- Sb atom occupying an Ti site in amorphous Ti42Si8N50, mean over sites: r²SCAN (remark: not checked against measurements; a learned potential made the glass) substitution energy relative to bulk Sb and bulk Ti 4.58 eV
- substitutional Ir on one Si site 4.1 Å below the Si-terminated NbSi2(10-12) surface: r2SCAN+rVV10 on rescaled rev-vdW-DF2 geometries (remark: the same calculation in rev-vdW-DF2 missed its lab check on pure metals) formation energy of substitutional Ir on the Si site (referenced to the elemental solids) 1.54 eV
- Zr in place of one Mo atom 1.7 Å below the Si-terminated hexagonal MoSi2(10-11) surface: BEEF-vdW on rescaled rev-vdW-DF2 geometries (remark: the same calculation in rev-vdW-DF2 missed its lab check on pure metals) formation energy of substitutional Zr on the Mo site (referenced to the elemental solids) -0.47 eV, impurity segregation energy, E(this site) − E(same site type 4.6 Å deep) -0.73 eV
- one H dopant at a first-layer Ru lattice site of the Ru(0001) slab, H sits at the side of the vacancy, whose formation is included: rev-vdW-DF2 (remark: this method missed its lab check on pure metals) E_f(H_Ru) with μ_H = ½ E(H2, g) and μ_Ru from bulk Ru 0.94 eV, impurity segregation energy, E(this site) − E(same site type 4.2 Å deep) -1.67 eV
- one Sb atom filling a single Si vacancy 3.4 Å beneath the Si/Ti-terminated (210) facet of TiSi, axes b < c < a: BEEF-vdW on rescaled rev-vdW-DF2 geometries (remark: the same calculation in rev-vdW-DF2 missed its lab check on pure metals) substitutional incorporation energy (Sb source: gaseous SbH3 minus 3/2 H2, Si sink: crystalline Si) 0.76 eV, impurity segregation energy, E(this site) − E(same site type 5.0 Å deep) 0.08 eV
- Sn atom occupying an W site in amorphous W64B20N16, mean over sites: RPBE on r2SCAN geometries (remark: not checked against measurements; a learned potential made the glass) substitution energy relative to bulk Sn and bulk W 2.42 eV
- TiN(100) with one Ti at 4.2 Å depth replaced by Br: BEEF-vdW on rescaled rev-vdW-DF2 geometries (remark: the same calculation in rev-vdW-DF2 missed its lab check on pure metals) substitution energy ΔE_sub (Br source: HBr gas minus 0.5 H2, Ti sink: solid Ti) 9.73 eV
- P atom occupying an Ti site in amorphous Ru50Ti50, mean over sites: RPBE on r2SCAN geometries (remark: not checked against measurements; a learned potential made the glass; only 1 site gave a value) substitution energy relative to bulk P and bulk Ti -0.56 eV
- Sn on Ru's site in amorphous Ru70Ta30, mean over sites: RPBE on r2SCAN geometries (remark: not checked against measurements; a learned potential made the glass) substitution energy relative to bulk Sn and bulk Ru 0.57 eV
- Al/Ru-terminated RuAl(110) with one Ru atom 4.2 Å below the surface replaced by Mo: BEEF-vdW on rescaled rev-vdW-DF2 geometries (remark: the same calculation in rev-vdW-DF2 missed its lab check on pure metals) formation energy of substitutional Mo on the Ru site (referenced to the elemental solids) 1.11 eV
- Sb in place of one Ni atom 5.0 Å below the Ni/Si-terminated NiSi(010) surface, axes b < a < c: rev-vdW-DF2 (remark: this method missed its lab check on pure metals) reaction energy for substituting Sb for Ni, consuming SbH3(g) and releasing 3/2 H2(g) and ferromagnetic Ni(s) 3.08 eV
- Si/Ti-terminated Ti5Si3(0001) with one Ti atom 3.8 Å below the surface replaced by Zn: BEEF-vdW on rescaled rev-vdW-DF2 geometries (remark: the same calculation in rev-vdW-DF2 missed its lab check on pure metals) formation energy of substitutional Zn on the Ti site (referenced to the elemental solids) 1.61 eV
- Nb_Ir defect 1.8 Å below the Ir(100) surface: r2SCAN+rVV10 on rescaled rev-vdW-DF2 geometries (remark: the same calculation in rev-vdW-DF2 missed its lab check on pure metals; the real surface reconstructs, unlike this one) formation energy of substitutional Nb on the Ir site (referenced to the elemental solids) -2.44 eV, impurity segregation energy, E(this site) − E(same site type 3.8 Å deep) -0.55 eV
- Ag substituting for one Ni atom at a depth of 1.4 Å in Al-terminated NiAl(100): RPBE on rescaled rev-vdW-DF2 geometries (remark: the same calculation in rev-vdW-DF2 missed its lab check on pure metals; the clean slab may be magnetic; metastable, as a structure with a displaced host atom lies lower) Ag-on-Ni substitutional formation energy E_form with chemical potentials from the elemental solids (Ni ferromagnetic) 1.55 eV
- Bi atom occupying an W site in amorphous W2C, mean over sites: RPBE on r2SCAN geometries (remark: not checked against measurements; a learned potential made the glass) substitution energy relative to bulk Bi and bulk W 3.37 eV
- H_Si defect 0.5 Å beneath the Si/Ti-terminated (131) surface of C54 TiSi2, axes a < b < c, H sits at the side of the vacancy, whose formation is included: rev-vdW-DF2 (remark: this method missed its lab check on pure metals) E_f(H_Si) with μ_H = ½ E(H2, g) and μ_Si from bulk Si 1.29 eV, impurity segregation energy, E(this site) − E(same site type 4.6 Å deep) -0.86 eV
- Sb_Mo defect 1.4 Å below the Mo(100) surface: rev-vdW-DF2 (remark: this method missed its lab check on pure metals) substitutional incorporation energy (Sb source: gaseous SbH3 minus 3/2 H2, Mo sink: crystalline Mo) -0.83 eV, impurity segregation energy, E(this site) − E(same site type 4.6 Å deep) -0.54 eV
- P atom occupying an W site in amorphous WSi2, mean over sites: r²SCAN (remark: not checked against measurements; a learned potential made the glass) substitution energy relative to bulk P and bulk W 1.43 eV
- Rh in place of one Ta atom 0.9 Å below the N-terminated ε-TaN(10-11) surface: rev-vdW-DF2 (remark: this method missed its lab check on pure metals; a host atom moved far off its site) formation energy of substitutional Rh on the Ta site (referenced to the elemental solids) 2.00 eV, impurity segregation energy, E(this site) − E(same site type 3.3 Å deep) -1.12 eV
- Nb_Rh defect 5.2 Å below the Rh(110) surface: RPBE on rescaled rev-vdW-DF2 geometries (remark: the same calculation in rev-vdW-DF2 missed its lab check on pure metals) formation energy of substitutional Nb on the Rh site (referenced to the elemental solids) -1.88 eV
- iridium substituting for a single rhodium atom 0.5 Å beneath the silicon-terminated (011) surface of RhSi in the MnP structure, axes b < a < c: BEEF-vdW on rescaled rev-vdW-DF2 geometries (remark: the same calculation in rev-vdW-DF2 missed its lab check on pure metals) formation energy of substitutional Ir on the Rh site (referenced to the elemental solids) 0.25 eV, impurity segregation energy, E(this site) − E(same site type 3.3 Å deep) 0.03 eV
- Be atom occupying an Ti site in amorphous Ti38B25N37, mean over sites: r²SCAN (remark: not checked against measurements; a learned potential made the glass) substitution energy relative to bulk Be and bulk Ti 1.82 eV
- Zn on W's site in amorphous W50Si20N30, mean over sites: RPBE on r2SCAN geometries (remark: not checked against measurements; a learned potential made the glass; the glass settled further at some sites) substitution energy relative to bulk Zn and bulk W 1.03 eV
- one Al dopant at a first-layer W lattice site of the W(100) slab: rev-vdW-DF2 (remark: this method missed its lab check on pure metals) formation energy of substitutional Al on the W site (referenced to the elemental solids) -1.51 eV, impurity segregation energy, E(this site) − E(same site type 4.6 Å deep) -2.00 eV